DFT results

When the gas-phase ion-pair formation e⁻ + OsOCl3 → OsOCl2⁺ + Cl⁻ + e⁻ is calculated with B2GP-PLYP-D3(BJ)//ωB97X-D3(BJ) (remark: not checked against measurements), the reaction threshold energy from thermochemistry at 0 K is 8.13 eV. When the reaction SiF2I2* → SiF2I* + I* on Ru/Si-terminated CsCl-type RuSi(110) is calculated with harmonic transition-state theory on RPBE//rev-vdW-DF2 (remark: an adsorbed state has a lower form, perhaps behind a barrier; it probably has a faster way to split; the reactant is unbound in this method, so this means little), the 200 °C forward rate constant, log10(k/s⁻¹) is 10.8, the 300 °C forward rate constant, log10(k/s⁻¹) is 11.3 and the 400 °C forward rate constant, log10(k/s⁻¹) is 11.6. When one CH4 molecule in organosilicate glass (SiCOH) with CH3/Si = 1 (Si22C22O33H66 model) (at one cell's bottleneck, centred 1.79 Å from the nearest atom of the undisturbed glass, closest contact H to O 2.25 Å, at the transition state) is calculated with r2SCAN+rVV10 (remark: the glass is a bond-switching model; one of the path's saddles is unconfirmed, so the barrier may be too low; a lower path may be missing), the harmonic vibrational frequency of the guest's 13th highest mode with the glass atoms frozen is 190 cm^-1 and the harmonic vibrational frequency of the guest's 14th highest mode with the glass atoms frozen is 150 cm^-1. We ran scalar-relativistic r2SCAN on an isolated neutral Be–Sn atom pair (lowest electronic state found, positive if the Sn end is positive) and found that its dipole moment function μ(R) at R = 1.5 Å is -0.41 D, its dipole moment function μ(R) at R = 1.6 Å is -0.73 D, its dipole moment function μ(R) at R = 1.8 Å is -1.32 D, its dipole moment function μ(R) at R = 2 Å is -1.41 D and its dipole moment function μ(R) at R = 2.2 Å is -1.18 D. We ran PBEsol on HSE06 geometries on a B substitutional on Si (BSi) in beta-Si3N4 (charge 0, spin 1/2, about Cs symmetry, nucleus: Si with 4 N at 1.73 to 1.74 Å, 3.41 Å from the atom with the most spin, mean of 4 alike) and found that its N↑ − N↓ in the atom's Voronoi cell is 0.001 electrons. When the surface step with line direction [1-10] on the (110) plane of MoSi2 (C11b structure, unreconstructed, one layer high, from the vicinal (2 2 -1) surface with terraces 15.6 Å wide, lowest-energy edge termination in PBEsol at midway chemical potentials, whose least coordinated atom is Si with 5 neighbours, with 1 more Si atom per period than the crystal and its terraces would have) is calculated with r2SCAN+rVV10 on rescaled PBEsol geometries (remark: such dipoles came out smaller than the few measured ones), the step dipole moment per repeat unit (positive when it reduces the work function) is -0.187 D. We ran HISS + transition-state theory with r2SCAN prefactors on O-vacancy defect in a-In-Ga-Zn-O of metal composition In:Ga:Zn = 3:1:2 (atomic) (168-atom sample no. 7) (remark: a learned potential made the glass; not checked against measurements; the highest saddle's energy is only estimated) and found that its activation energy for defect diffusion (charge +2, 100–400 °C) is 1.93 eV and its log10 D_0 (cm²/s), q = +2, 100–400 °C is -0.4. When the reaction Al(CH3CH(CH2)CH3)(dmap)* → Al(dmap)* + CH3CH(CH2)CH3* on Al/Ni-terminated NiAl(110) (dmap: 1-dimethylamino-2-propoxide) is calculated with harmonic transition-state theory on rev-vdW-DF2 (remark: this method missed its lab check on barriers), the 200 °C forward rate constant, log10(k/s⁻¹) is 1.3, the 300 °C forward rate constant, log10(k/s⁻¹) is 3.3, the 400 °C forward rate constant, log10(k/s⁻¹) is 4.7 and the log10 of the reverse rate coefficient in s⁻¹ per surface site at 300 °C, for unit coverages of the reacting species is 9.6.